Within ωB97X-D3(BJ), gaseous W(CF3)F5⁺ (doublet, rearranged, cation of: pentafluoro(trifluoromethyl)tungsten) is found to have a Hirshfeld charge q(W) of 1.08 e and a Hirshfeld spin population on the W atom of 0.78.
gaseous WHF4⁺ (singlet, cation of: tetrafluorohydridotungsten) was studied in ωB97X-D3(BJ), where its Hirshfeld charge q(W) equals 1.20 e, its Hirshfeld charge q(H) equals 0.05 e, its lowest F Hirshfeld atomic charge equals -0.07 e and its highest net charge on an individual fluorine atom from Hirshfeld population analysis equals -0.05 e.
Within ωB97X-D3(BJ), gaseous WBr6⁻ (doublet, anion of: tungsten hexabromide) is found to have a Hirshfeld charge q(W) of 0.35 e, a lowest Br Hirshfeld atomic charge of -0.24 e, a highest net charge on an individual bromine atom from Hirshfeld population analysis of -0.21 e, a Hirshfeld spin population on the W atom of 0.78, a lowest Hirshfeld spin population (Nα − Nβ) on one Br atom of 0.03 and a maximum Hirshfeld atomic spin population for Br of 0.06.
Within ωB97X-D3(BJ), gaseous W(OH)4⁻ (doublet, anion of: tetrahydroxotungsten) is found to have a Hirshfeld charge q(W) of 0.17 e, a Hirshfeld group charge of each hydroxido ligand of -0.29 e, a Hirshfeld spin population on the W atom of 0.81 and a Hirshfeld Nα − Nβ for each hydroxo ligand of 0.05.
Within ωB97X-D3(BJ), gaseous WCl5(NCMe) (name: (acetonitrile)pentachlorotungsten) is found to have a Hirshfeld charge q(W) of 0.49 e, a lowest Cl Hirshfeld atomic charge of -0.20 e, a highest net charge on an individual chlorine atom from Hirshfeld population analysis of -0.12 e, a Hirshfeld charge on the acetonitrile ligand of 0.27 e, a Hirshfeld spin population on the W atom of 0.74 and a lowest Hirshfeld spin population (Nα − Nβ) on one Cl atom of -0.01.
gaseous W(NO)⁺ (quintet, cation of: nitrosyltungsten) was studied in ωB97X-D3(BJ) (remark: a ground state's spin is unsure), where its Hirshfeld charge q(W) equals 0.88 e, its Hirshfeld charge on the nitrosyl ligand equals 0.12 e, its Hirshfeld spin population on the W atom equals 3.88 and its Hirshfeld spin population on the nitrosyl ligand equals 0.12.
gaseous WSF4 (name: tetrafluorosulfidotungsten) was studied in ωB97X-D3(BJ), where its Hirshfeld charge q(W) equals 0.82 e, its Hirshfeld charge q(S) equals -0.08 e and its Hirshfeld atomic charge of each F equals -0.19 e.
gaseous W(CO)5(PH3)⁺ (doublet, cation of: pentacarbonyl(phosphine)tungsten) was studied in ωB97X-D3(BJ), where its Hirshfeld charge q(W) equals 0.10 e, its lowest carbonyl ligand Hirshfeld charge q(CO) equals 0.10 e, its most positive Hirshfeld charge on a single CO ligand equals 0.13 e, its phosphine Hirshfeld charge equals 0.36 e, its Hirshfeld spin population on the W atom equals 0.64 and its minimum Hirshfeld spin population on a single CO ligand equals 0.05.
gaseous WCl5(NEtMe) (name: pentachloro(ethylmethylamido)tungsten) was studied in ωB97X-D3(BJ), where its Hirshfeld charge q(W) equals 0.58 e, its lowest Cl Hirshfeld atomic charge equals -0.18 e, its highest net charge on an individual chlorine atom from Hirshfeld population analysis equals -0.13 e and its Hirshfeld charge on the NEtMe ligand equals 0.11 e.
Within ωB97X-D3(BJ), gaseous WEtCl5 (name: pentachloro(ethyl)tungsten) is found to have a Hirshfeld charge q(W) of 0.56 e, a Hirshfeld charge of the ethyl ligand of -0.01 e, a lowest Cl Hirshfeld atomic charge of -0.16 e and a highest net charge on an individual chlorine atom from Hirshfeld population analysis of -0.09 e.
Within ωB97X-D3(BJ), gaseous WI3 (name: tungsten triiodide) is found to have a Hirshfeld charge q(W) of 0.21 e, a Hirshfeld atomic charge of each I of -0.07 e, a Hirshfeld spin population on the W atom of 2.67 and a Hirshfeld spin population on each I atom of 0.11.
gaseous WF5Cl⁻ (doublet, anion of: chloropentafluorotungsten) was studied in ωB97X-D3(BJ), where its Hirshfeld charge q(W) equals 0.64 e, its lowest F Hirshfeld atomic charge equals -0.28 e, its highest net charge on an individual fluorine atom from Hirshfeld population analysis equals -0.24 e, its Hirshfeld charge q(Cl) equals -0.32 e, its Hirshfeld spin population on the W atom equals 0.77 and its lowest Hirshfeld spin population (Nα − Nβ) on one F atom equals 0.01.
Within ωB97X-D3(BJ), gaseous WCl5(NH2)⁺ (doublet, cation of: amidopentachlorotungsten) is found to have a Hirshfeld charge q(W) of 0.61 e, a lowest Cl Hirshfeld atomic charge of -0.01 e, a highest net charge on an individual chlorine atom from Hirshfeld population analysis of 0.09 e, a Hirshfeld charge of the amido ligand of 0.31 e, a Hirshfeld spin population on the W atom of 0.00 and a lowest Hirshfeld spin population (Nα − Nβ) on one Cl atom of -0.01.
Within ωB97X-D3(BJ), gaseous W(OMe)3⁻ (triplet, anion of: trimethoxotungsten) is found to have a Hirshfeld charge q(W) of 0.09 e, a partial charge on each coordinated methoxy group in the Hirshfeld scheme of -0.36 e, a Hirshfeld spin population on the W atom of 1.78 and a spin population per OMe ligand (Hirshfeld) of 0.07.
gaseous WF6⁺ (doublet, cation of: tungsten hexafluoride) was studied in ωB97X-D3(BJ), where its Hirshfeld charge q(W) equals 1.17 e, its lowest F Hirshfeld atomic charge equals -0.08 e, its highest net charge on an individual fluorine atom from Hirshfeld population analysis equals 0.19 e, its Hirshfeld spin population on the W atom equals 0.01, its lowest Hirshfeld spin population (Nα − Nβ) on one F atom equals 0.00 and its maximum Hirshfeld atomic spin population for F equals 0.98.
gaseous WF6(PMe3)⁺ (doublet, in loosely held pieces, cation of: hexafluoro(trimethylphosphine)tungsten) was studied in ωB97X-D3(BJ), where its Hirshfeld charge q(W) equals 0.96 e, its lowest F Hirshfeld atomic charge equals -0.24 e, its highest net charge on an individual fluorine atom from Hirshfeld population analysis equals -0.06 e, its Hirshfeld spin population on the W atom equals 0.78, its lowest Hirshfeld spin population (Nα − Nβ) on one F atom equals 0.00 and its maximum Hirshfeld atomic spin population for F equals 0.08.
Within ωB97X-D3(BJ), gaseous W(tBu)F5⁻ (doublet, anion of: (tert-butyl)pentafluorotungsten) is found to have a Hirshfeld charge q(W) of 0.69 e, a Hirshfeld charge on the tert-butyl group of -0.39 e, a lowest F Hirshfeld atomic charge of -0.33 e, a highest net charge on an individual fluorine atom from Hirshfeld population analysis of -0.21 e, a Hirshfeld spin population on the W atom of 0.80 and a Hirshfeld spin population on the tert-butyl ligand of 0.03.
Within ωB97X-D3(BJ), gaseous WMe3⁺ (triplet, cation of: trimethyltungsten) (remark: a ground state's spin is unsure) is found to have a Hirshfeld charge q(W) of 0.80 e, a lowest Hirshfeld charge on a single methyl ligand of 0.06 e, a most positive net charge on a single CH3 ligand from Hirshfeld population analysis of 0.09 e, a Hirshfeld spin population on the W atom of 1.85, a minimum Hirshfeld spin population of an individual coordinated methyl group of 0.03 and a maximum Hirshfeld spin population on a single CH3 ligand of 0.06.
gaseous WF2Cl⁻ (triplet, anion of: chlorodifluorotungsten) was studied in ωB97X-D3(BJ), where its Hirshfeld charge q(W) equals -0.08 e, its Hirshfeld atomic charge of each F equals -0.29 e, its Hirshfeld charge q(Cl) equals -0.33 e, its Hirshfeld spin population on the W atom equals 1.78, its Hirshfeld spin population on each F atom equals 0.07 and its Hirshfeld spin population on the Cl atom equals 0.09.
Within ωB97X-D3(BJ), gaseous WOCl4(NCMe)⁻ (doublet, in loosely held pieces, anion of: (acetonitrile)tetrachlorooxotungsten) is found to have a Hirshfeld charge q(W) of 0.50 e, a Hirshfeld charge q(O) of -0.30 e, a Hirshfeld atomic charge of each Cl of -0.27 e, a Hirshfeld spin population on the W atom of 0.81, a Hirshfeld spin population on the O atom of -0.03 and a Hirshfeld spin population on each Cl atom of 0.05.
gaseous WO2Me2⁺ (doublet, cation of: dimethyldioxotungsten) was studied in ωB97X-D3(BJ), where its Hirshfeld charge q(W) equals 0.96 e, its Hirshfeld atomic charge of each O equals -0.22 e, its lowest Hirshfeld charge on a single methyl ligand equals 0.09 e, its most positive net charge on a single CH3 ligand from Hirshfeld population analysis equals 0.39 e, its Hirshfeld spin population on the W atom equals 0.17 and its Hirshfeld spin population on each O atom equals 0.05.
Within ωB97X-D3(BJ), gaseous WF4Cl (name: chlorotetrafluorotungsten) is found to have a Hirshfeld charge q(W) of 0.84 e, a lowest F Hirshfeld atomic charge of -0.24 e, a highest net charge on an individual fluorine atom from Hirshfeld population analysis of -0.15 e, a Hirshfeld charge q(Cl) of -0.07 e, a Hirshfeld spin population on the W atom of 0.76 and a lowest Hirshfeld spin population (Nα − Nβ) on one F atom of 0.01.
Within ωB97X-D3(BJ), gaseous W(NH2)3⁺ (triplet, cation of: triamidotungsten) (remark: a ground state's spin is unsure) is found to have a Hirshfeld charge q(W) of 0.81 e, a lowest Hirshfeld group charge among the amido ligands of 0.04 e, a highest Hirshfeld charge on an NH2 ligand of 0.08 e, a Hirshfeld spin population on the W atom of 1.85, a minimum Hirshfeld fragment spin population ρs among the NH₂ ligands of 0.03 and a highest Hirshfeld fragment spin population among the amido ligands of 0.08.
Within ωB97X-D3(BJ), gaseous WO2(OiPr)2⁻ (doublet, anion of: diisopropoxodioxotungsten) is found to have a Hirshfeld charge q(W) of 0.63 e, a charge from Hirshfeld population analysis on each terminal O bound to the central W of -0.48 e, a least positive Hirshfeld charge on one isopropoxo ligand of -0.35 e, a most positive Hirshfeld charge on one isopropoxo ligand of -0.30 e, a Hirshfeld spin population on the W atom of 0.81 and a Hirshfeld spin population of each monatomic O ligand on the central W of 0.01.